When antifluorite Na2S (Fm-3m) (-0.5% biaxial strain in the (001) plane) is calculated with PBE, the lowest optical-branch frequency at the BZ center (negative for an imaginary mode) is 182.5 1/cm, the orientationally averaged electronic relative permittivity εr,∞ is 3.483, the mean long-wavelength refractive index is 1.866 and the birefringence (ne − no) is 0.000.